Calculated properties

hybrid DFT (HSE06) run on In₅GaAs₆ in P31m, no. 157 (remark: doubtful: it includes the strain energy of another functional's geometry) finished: formation energy referenced to the P63mc phases of InAs and GaAs = 7.042 meV per atom